DFT results

Task: estimate the DFT-r2SCAN result for Ca2Pt5InAl2 (space group P4/mbm).
Answer: absorption of a small sphere in water (400 to 700 nm) 26 μm²/μm³ and absorption of a small sphere in water (700 to 1350 nm) 3.7 μm²/μm³